Calculated properties

With DFT (PBEsol), we obtain for a (100)-oriented surface of orthorhombic MgCdZn3Se5 (space group Imm2, No. 44) (6.1 Å film) a surface energy of 0.44 J m⁻².

Calculations on a (11-20)-oriented surface of rhombohedral Cd2PI (space group R3m, No. 160) (6.5 Å film) with PET-MAD-S 1.6 (machine-learned potential) yield a surface energy of 0.31 J m⁻².

Calculations on a (001)-oriented surface of B1 zirconium mononitride (13.7 Å film) with DFT (LDA) (remark: doubtful: it includes the strain energy of another functional's geometry) yield a surface energy of 1.82 J m⁻².

Calculations on a (010)-oriented surface of monoclinic AuCu3Sn4 (space group C2/m, No. 12) (4.2 Å film) with RPBE (remark: doubtful: it includes the strain energy of another functional's geometry) yield a surface energy of 0.66 J m⁻².

With DFT (PBEsol), we obtain for a (11-20)-oriented surface of rhombohedral GeSi3C3Sn (space group R3m, No. 160) (6.7 Å film) a surface energy of 1.16 J m⁻².

Calculations on the (010) surface of Ca2PtZn (space group Amm2) (6.3 Å film) with PET-OMat-S (machine-learned potential) yield a surface energy of 0.67 J m⁻².

With PET-OMat-S (machine-learned potential), we obtain for a (100)-oriented surface of orthorhombic InAlN2 (space group Pna2_1, No. 33) (8.6 Å film) a surface energy of 1.58 J m⁻².

With PET-OMAD-S (machine-learned potential), we obtain for the (110) surface of CdO (space group F-43m) (5.4 Å film) a surface energy of 0.86 J m⁻². Experimentally, CdO (Fm-3m) has a mean surface energy of 0.5 J/m² (rough surface enthalpy from heat of dissolution of powder, heat of solution calorimetry).